Within r²SCAN, migration of the In_{Ga}–V_{Ga} pair in wurtzite GaN (P6₃mc) (path: the lowest for long-range travel within one plane, charge -3) (remark: a rival form or path lies close; not checked against measurements) is found to have a ΔV_m (> 0 if the migration barrier rises under compression) of -2.7 Å³, a rate of change of the diffusion barrier with equibiaxial tensile strain in the (001) plane of 62 meV/%, a minimum strain derivative of the migration barrier over orientations, uniaxial stress along [100] (tensile strain positive) of -38 meV/% and a largest (most positive) strain coefficient of the migration energy among orientations, under uniaxial tension along [100] of 127 meV/%.
Within HSE06, diffusion of interstitial Zn in zincblende GaAs (F-43m) (path: the lowest for long-range travel, charge +2) (remark: the same calculation in r2SCAN missed its lab check) is found to have a ΔV_m (> 0 if the migration barrier rises under compression) of -0.1 Å³, a rate of change of the diffusion barrier with equibiaxial tensile strain in the (001) plane of 1 meV/%, a minimum strain derivative of the migration barrier over orientations, uniaxial stress along [110] (tensile strain positive) of -5 meV/% and a largest (most positive) strain coefficient of the migration energy among orientations, under uniaxial tension along [110] of 6 meV/%.
Within r²SCAN, diffusion of interstitial C in zircon-type ZrSiO₄ (path: the lowest for long-range travel along one line, charge +4) (remark: a rival form or path lies close; not checked against measurements) is found to have a ΔV_m (> 0 if the migration barrier rises under compression) of 0.9 Å³, a rate of change of the diffusion barrier with equibiaxial tensile strain in the (001) plane of -9 meV/%, a minimum strain derivative of the migration barrier over orientations, uniaxial stress along [100] (tensile strain positive) of -97 meV/% and a largest (most positive) strain coefficient of the migration energy among orientations, under uniaxial tension along [100] of 89 meV/%.
Diffusion of interstitial Ca in monoclinic HfZrO₄ (Pc) (an ordered alloy, path: the lowest for long-range travel along one line, charge +2) was studied in r²SCAN (remark: depends on the cell's size; a rival form or path lies close; not checked against measurements), where its ΔV_m (> 0 if the migration barrier rises under compression) equals 3.0 Å³, its rate of change of the diffusion barrier with equibiaxial tensile strain in the (001) plane equals -76 meV/% and its strain derivative of the migration barrier for uniaxial stress along [100] (tensile strain positive) equals -83 meV/%.
Diffusion of interstitial Na in cubic Y₂O₃ (Ia-3) (path: the lowest for long-range travel, charge +1) was studied in PBEsol (remark: a rival form or path lies close; not checked against measurements), where its ΔV_m (> 0 if the migration barrier rises under compression) equals 3.6 Å³, its dE_m/dε for in-plane biaxial strain, (001) plane (ε > 0 in tension, min. over orientations) equals -50 meV/%, its highest slope of migration energy vs. tensile biaxial strain in the (001) plane among hop orientations equals -10 meV/%, its minimum strain derivative of the migration barrier over orientations, uniaxial stress along [110] (tensile strain positive) equals -59 meV/% and its largest (most positive) strain coefficient of the migration energy among orientations, under uniaxial tension along [110] equals 38 meV/%.
Diffusion of interstitial Ta in monoclinic HfO₂ (P2₁/c) (path: the lowest for long-range travel along one line, charge +2) was studied in r²SCAN (remark: a rival form or path lies close; not checked against measurements), where its ΔV_m (> 0 if the migration barrier rises under compression) equals 0.8 Å³.
Migration of the N_{As}–V_{As} pair in CuAu-I ordered InGaAs₂ (P-4m2) (an ordered alloy, path: the lowest for long-range travel along one line, charge +1) was studied in HSE06 (remark: a rival form or path lies close; not checked against measurements), where its ΔV_m (> 0 if the migration barrier rises under compression) equals 10.6 Å³, its rate of change of the diffusion barrier with equibiaxial tensile strain in the (001) plane equals 59 meV/%, its lowest slope of migration energy versus tensile strain among orientations, uniaxial stress along [100] (tetragonal axes) equals -74 meV/% and its largest (most positive) strain coefficient of the migration barrier over all orientations, uniaxial tension along tetragonal [100] equals 131 meV/%.
Within r²SCAN, N migration by the interstitial mechanism in Al (Fm-3m) (path: the lowest for long-range travel) (remark: the same calculation in PBEsol missed its lab check) is found to have a ΔV_m (> 0 if the migration barrier rises under compression) of -1.1 Å³, a dE_m/dε for in-plane biaxial strain, (111) plane (ε > 0 in tension, min. over orientations) of -13 meV/%, a highest slope of migration energy vs. tensile biaxial strain in the (111) plane among hop orientations of 18 meV/%, a minimum strain derivative of the migration barrier over orientations, uniaxial stress along [100] (tensile strain positive) of -21 meV/% and a largest (most positive) strain coefficient of the migration energy among orientations, under uniaxial tension along [100] of 48 meV/%.